Computed values

With PBEsol, we obtain for monoclinic ordered Sn<sub>2.5</sub>Ge<sub>0.5</sub>C<sub>2</sub> (space group Cm) a lowest zone-center optical phonon frequency (negative if imaginary) of 47.57 cm^-1.
With r2SCAN, we obtain for monoclinic BaSrAu<sub>4</sub>Ag<sub>2</sub>Zn<sub>4</sub> (space group C2/m) (under 1.5 GPa) a longest Au–neighbour distance in the first coordination sphere of 3.345 angstrom and a volumetric strain of -2.204 %.
Calculations on Sb2SeSTe (space group Cc) with LDA (remark: doubtful: it relaxed to a cell whose proportions differ from the given one's by over 8%) yield an average volume per atom of 28 Å^3/atom.
With BEEF-vdW, we obtain for In4GaAsBi4 (space group R3m) a DOS near E<sub>F</sub> (about ±0.2 eV) of 0.116 states/eV per atom.